Calculations on the reaction Ru(EtCp)2 → C14H17Ru* + H* (by C-H scission; Ru(EtCp)2 = bis(ethylcyclopentadienyl)ruthenium) at a full inhibitor layer of bis(dimethylamino)dimethylsilane (bound by SiMe2(NMe2)2 → SiC6H17N2* + ½ H2; 1.9 per nm²), less one molecule per cell, on bare Ru(0001) (1.57 nm² cell) with optB88-vdW//r2SCAN+rVV10 (remark: not checked against measurements; an unconfirmed saddle) yield a transition-state energy (relative to the separated reactants) of -0.58 eV, an activation barrier (from the adsorbed state) of 0.74 eV and a shift of the transition-state energy by the inhibitor (inhibited less uninhibited surface, each at its best site) of 1.10 eV.
With HSE06, we obtain for wurtzite GaN with Yb on 33.3% of the cation sites (stress-free, one quasi-random Ga32Yb16N48 cell) (remark: not checked against measurements) a lattice constant a of 3.382 Å and a lattice constant c of 5.283 Å.
With HISS, we obtain for V_O defect in amorphous In-Ga oxide, In/Ga = 2/1 (180-atom sample no. 5) (remark: a learned potential made the glass; not checked against measurements; corrected for the glass's own relaxation) a transition level below conduction band (+2/0, between each charge's most stable site) of -0.25 eV.
Calculations on the reaction Si2H6(g) + H* → SiH3* + SiH4(g) (exchange with a surface group; the molecule's Si atom gives one of its own H atoms to the leaving group, and takes the surface's) at a surface Si atom on H-covered Si(001)-(2×1) whose reaction site has one C atom directly underneath (2.36 nm² cell) with transition-state theory on rev-vdW-DF2//r2SCAN+rVV10 (remark: not checked against measurements) yield a log10 of the rate of crossing the barrier in s⁻¹ (from the gas at 1 Torr, per free site, 400 °C) of -9.1, a log10 of the rate of crossing the barrier in s⁻¹ (from the gas at 1 Torr, per free site, 600 °C) of -6.4, a log10 of the rate of crossing the barrier in s⁻¹ (from the gas at 1 Torr, per free site, 800 °C) of -4.6, a log10 of the rate of crossing the barrier in s⁻¹ (from the gas at 1 Torr, per free site, 1000 °C) of -3.4, a log10 of the rate constant of crossing the barrier in s⁻¹ (from the adsorbed state, 400 °C) of -0.8 and a log10 of the rate constant of crossing the barrier in s⁻¹ (from the adsorbed state, 600 °C) of 2.2.
With HISS, we obtain for interstitial O in a non-crystalline In-Ga-Zn mixed oxide (In:Ga:Zn = 1:3:2 by moles of metal) (at a site where it rests at charge 0 as a peroxide ion, with O bonded to Ga at 1.87 Å, Zn at 2.05 Å, and O bonded to Zn at 2.07 Å, In at 2.14 Å, Fermi level at the conduction band minimum, against ½O2) (remark: a learned potential made the glass; not checked against measurements, and a related check on crystals missed; one site in one model) a formation energy (charge 0) of 0.99 eV and a formation energy (charge -2) of -2.05 eV.
Calculations on L12 Al3Zr(111) with 7.8 O atoms per nm², deposited at random and annealed (mean of 2 samples, 116 Å² surface cell) with LAK + Boltzmann transport (remark: the same calculation in r2SCAN missed its lab check on pure metals; a wider cell would probably scatter more) yield a diffuseness 1 - p of electron scattering (share of drift momentum lost, 0 if specular) of 0.622 and an added resistivity times thickness per surface of a thick film of 10.93 μΩ cm nm.
Calculations on SrAg2Si2 in I4/mmm, tetragonal with r2SCAN (remark: not checked against measurements) yield a Fermi surface area summed over both spins of 19.8 Å⁻², a mean Fermi velocity of 9.05 ×10⁵ m/s and a density of states at the Fermi level of 0.276 states/(eV atom).
With HSE06 ΔSCF on r2SCAN+rVV10 geometries, we obtain for a Cl atom (bonded to Ta, and to Si of the surface; one of 2 alike) of intact adsorbed TaCl5 on bare Si(100), with buckled dimers (p(2×2)) (coverage 0.85 per nm²) (remark: not checked against measurements; partly dissociated, with a bond stretched by over 18%; at best metastable, as a reacted form is lower) a core-level Cl 2p3/2 binding-energy shift (relative to Cl bonded to Ta in gaseous TaCl5, 2.27 Å from its heavy neighbour) of -1.80 eV.
With r2SCAN on r2SCAN+rVV10 geometries, we obtain for a Si atom (bonded to 4 C) of gaseous tetramethylsilane (SiMe4) (isolated molecule) a Bader charge of Si (ground state) of 2.80 e and a Bader charge of Si (with the core hole, counting its charge) of 1.83 e.
Calculations on a Sn(Si)-V(O) pair in α-quartz SiO2 (charge +2, atom: Sn with 5 O at 1.88 to 2.44 Å, part of the defect) with HSE06 ΔSCF on r2SCAN geometries (remark: such values missed their lab check, which had only other elements; an unsure alignment) yield a core-level Sn 3d binding-energy shift (relative to Sn on Si's site at charge 0) of 2.17 eV.
Calculations on slip by 1/2[1-10] on (111) in Pb in Fm-3m with r2SCAN yield a slip vector length of 3.532 Å.
Calculations on gaseous YCl3(NHMe2) (name: trichloro(dimethylamine)yttrium) with B2GP-PLYP-D3(BJ)//ωB97X-D3(BJ) (remark: not checked against measurements) yield a vertical ionization energy of 10.66 eV, an adiabatic ionization energy (the cation is in loosely held pieces) of 9.38 eV, an adiabatic electron affinity of 0.41 eV and an anion vertical detachment energy of 1.25 eV.
Calculations on the oxygen–cesium neutral-atom pair in isolation (lowest electronic state found, classical scattering by the repulsive part of the potential, by centre-of-mass energy) with scalar-relativistic LDA (remark: not checked against measurements) yield a momentum-transfer cross section (at 100 eV) of 3.13 Å², a momentum-transfer cross section (at 300 eV) of 1.91 Å², a momentum-transfer cross section (at 1000 eV) of 0.928 Å² and a momentum-transfer cross section (at 3000 eV) of 0.426 Å².
Calculations on gaseous CoH2 (name: cobalt dihydride) with binary-encounter-Bethe (BEB) theory on Hartree-Fock orbitals with an ωB97M-V threshold (remark: not checked against measurements; its ionization threshold is unsure; Hartree-Fock's electronic state may differ from DFT's) yield a total electron-impact ionization cross section at 100 eV of 4.18 Å², a total electron-impact ionization cross section at 200 eV of 3.44 Å², a total electron-impact ionization cross section at 500 eV of 2.19 Å² and a total electron-impact ionization cross section at 1000 eV of 1.40 Å².
With HISS, we obtain for an O vacancy holding one H in amorphous In-Ga-Zn oxide (In:Ga:Zn = 5:1:3) (mean over sites, Fermi level at the conduction band minimum, against ½O2 and ½H2) (remark: a learned potential made the glass; not checked against measurements; some of its traps are shallow in r2SCAN, and may ionise in a larger cell) a formation energy (charge -1) of 4.95 eV.
Calculations on wz-AlN with a cation-site Sb concentration of 8.33% (stress-free, one quasi-random Al44Sb4N48 cell) with HSE06 yield a longitudinal sound speed along c at open circuit of 9.75 km/s.
With PBE0-D3(BJ), we obtain for gaseous MnBr a dipole moment of 2.91 D, a HOMO energy of -5.81 eV, a calculated HOMO-LUMO gap of 3.27 eV, a zero-point energy of 1.7 kJ/mol, a standard entropy at 298 K of 265 J/(mol K) and a harmonic wavenumber of the strongest infrared band of 284 cm-1.
Calculations on the gas-phase oxidative addition CuCp + H2 → CuH2Cp with ωB97X-D3(BJ) (remark: a species has a lower, rearranged form; a species is a high-lying triplet, not what would really form) yield a reaction entropy at 298 K and 1 bar of -67.2 J/(mol K) and a zero-point contribution to the reaction enthalpy of -1.5 kJ/mol.
With HISS, we obtain for oxygen vacancy in amorphous InGaZnO4 (cooling rate 270 K/ps) (168-atom sample no. 6) (remark: a learned potential made the glass; not checked against measurements; the highest saddle's energy is only estimated) a long-range migration barrier from the deepest site (charge +2) of 1.32 eV.
With PBEsol on r2SCAN geometries, we obtain for V on Ir's site at the top of the slip by 1/6[11-2] on (111) in Ir in Fm-3m (remark: not checked against measurements) a segregation energy (on the site nearest the fault plane, negative if bound) of 0.097 eV and a segregation energy (on the lowest site near the fault, negative if bound) of -0.149 eV.
Calculations on the reaction Zr* + 4 F* + 3 SiCl4(g) → ZrFCl3(g) + 3 SiFCl3(g) at the added Zr atom (originally bonded to 6 F) on β-ZrF4(100) + 1 ZrF4 unit (1.54 nm² cell) with HSE06-D3(BJ)//r2SCAN+rVV10 (remark: r2SCAN+rVV10 missed its lab check on which materials etch) yield an overall reaction energy per atom removed of 0.76 eV.
Calculations on gaseous MoCl4(OEt) (name: tetrachloro(ethoxo)molybdenum) with ωB97M-V//ωB97X-D3(BJ) (remark: not checked against measurements) yield a vertical electron affinity of 3.21 eV, an adiabatic electron affinity of 3.77 eV and an anion vertical detachment energy of 4.10 eV.
Calculations on interstitial Cu (Cu(i)) diffusion in MoSi2 in I4/mmm, tetragonal with r2SCAN (remark: not checked against measurements; may not be converged with the cell's size) yield a solution energy at the highest saddle (against bulk Cu) of 6.49 eV.
With CCSD(T)//ωB97X-D3(BJ), we obtain for dissociative electron attachment to gas-phase SiF(OSiH3) yielding Si(OSiH3)⁻ + F (remark: not checked against measurements) a thermochemical threshold energy at 0 K of 5.79 eV.